DFT results

one-shot HSE06 on r2SCAN+rVV10 orbitals and geometries predicts that a freestanding anatase (I41/amd) TiO2 (101) slab with 4 cation layers (at -2% biaxial strain, bare) (remark: not checked against measurements; these methods wrongly put other TiO2 phases below rutile) has an energy relative to the bulk rutile (P42/mnm) phase without strain of 94.0 meV per cation and an energy of the equally strained crystal that it was cut from relative to the bulk rutile (P42/mnm) phase without strain of -67.7 meV per cation.